crystal  symmetry  system  theory  remark  result
Y3Ag2Si4  C2/m  neutral Ag vacancy, 27-atom cell, from the pure elements  LDA  doubtful: it includes the strain energy of another functional's geometry  defect formation energy 1.33 eV
C<sub>2</sub>FKO<sub>6</sub>Pb<sub>2</sub>  P6<sub>3</sub>/mmc  -  LDA  -  mean electron mass 0.52 electron masses
Sc5CCl8  C2/m  N substituting for Cl (site 2 of 4), 1 in 16  HSE06  -  substitution energy 1.11 eV
MoN<sub>3</sub>TaW  P3  Ru substituting for Mo, 1 of 6 replaced  r2SCAN  -  lattice constant a 5.146 Å; lattice constant c 2.889 Å; change in volume per atom 0.380 %
La2OSe2  Cmc21  -  r2SCAN+rVV10  -  volume 25.0 Å³ per atom
GaIn<sub>7</sub>Te<sub>8</sub>  C2  neutral Ga interstitial, supercell size: 32 atoms, reference: pure elements  SOGGA11  doubtful: it includes the strain energy of another functional's geometry  defect formation energy 1.22 eV
BaRhCu2  -  (11-20) film, about 8 Å thick (on the ordered crystal's own axes), with Pd for the outermost Cu  PBEsol  -  mean distance to the nearest neighbour 2.609 Å; height between the outermost atoms 6.753 Å; distance from a replaced site to the nearest atom of the rest of the film 2.512 Å
cobalt chromate(110) slab  Cmcm  d<sub>slab</sub> = 8.9 Å  HSE06  -  ionization potential 6.41 eV
Fe2Rh3Cu  P-3m1  (10-10) surface, 10.8 Å film  PBEsol  -  work function 4.69 eV
Ga<sub>2</sub>MgN<sub>4</sub>Sn  Pm  neutral Mg vacancy defect, supercell of 32 atoms  AM05  -  net spin moment of the cell 2 μB; largest spin moment on one atom 0.475 μB
FeS<sub>2</sub>Tl(100) slab  C2/m  d<sub>slab</sub> = 15.1 Å  PBEsol  not the ground state; doubtful  work function 4.04 eV
As<sub>2</sub>Ge<sub>2</sub>Te<sub>5</sub>  P-3m1  Au substituting for Ge, 1 of 8 replaced  LDA  -  calculated gap between filled and empty levels 0.000 eV